Calculations on CaHN [Pnma] with revM06 yield a calculated band gap of 5.1 eV.
With vdW-DF, we obtain for BaMg₂AsSb [P3m1, no. 156] a calculated band gap of 1.0 eV.
Calculations on the cadmium manganese sulfide CdMnS₂ [Pmm2, no. 25] with PBE0 (remark: not the ground state) yield a calculated band gap of 2.5 eV. When Mn0.5Cd0.5S (alloy) is measured, the optical gap is 2.24 eV (powder, direct-gap plot, (αhν)^2, diffuse reflectance Tauc plot).
With hybrid DFT (HSE06), we obtain for intermetallic ScHfAl [P4/nmm, no. 129] a calculated band gap of 0.0 eV.
Calculations on the magnesium zinc cadmium selenide MgZn₅CdSe₇ [Cm, no. 8] with evGW0@r²SCAN yield a calculated band gap of 2.5 eV.
Calculations on BaCa4Te5 [C2/m] (-4.5% biaxial strain in the (001) plane, other dimensions held) with hybrid DFT (HSE06) yield a calculated band gap of 1.8 eV.
Calculations on Ca₂HgNBi [P4/mmm, no. 123] with DFT-PBEsol yield a calculated band gap of 0.0 eV.
With hybrid DFT (HSE06), we obtain for HfSn2PtS8 [C2/m] (-1.5% biaxial strain in the (100) plane) a calculated band gap of 1.6 eV.